DFT (r2SCAN) gives a dilute Bi dopant in C40 TiSi2 (space group P6222) a heat of solution of Bi on Si's site of 2.19 eV, a heat of solution of Bi on Si's site at saturation of 2.19 eV, a change of volume by one atom of Bi on Si's site of 14.2 Å³ and a binding energy of Bi on Si's site with a vacancy of 1.02 eV.
DFT (r2SCAN) gives a dilute Bi dopant in orthorhombic PdSi a heat of solution of Bi on Si's site of 1.84 eV, a heat of solution of Bi on Si's site at saturation of 1.84 eV, a change of volume by one atom of Bi on Si's site of 14.3 Å³ and a binding energy of Bi on Si's site with a vacancy of 0.51 eV.